LAK ΔSCF on r2SCAN geometries run on In-Zn-O in the amorphous phase (In:Zn at. ratio 1:5), Zn atom (neighbours O at 1.92, 1.95 and 2.00 Å; H at 1.63 Å; nearest metal Zn at 2.64 Å; 1.63 Å from the defect) at interstitial H (charge -1; as H on metal; nearest metals Zn at 1.6 Å, Zn at 1.7 Å, Zn at 2.9 Å, Zn at 3.2 Å and Zn at 3.2 Å) (remark: not checked against measurements; a learned potential made the glass; usually not the lowest form at this charge; includes a lasting rearrangement of the glass; without the cell's charged background, about 0.2 eV higher per unit of positive charge) finished: Zn 2p XPS binding energy shift vs. the mean over Zn atoms in the defect-free film = -0.09 eV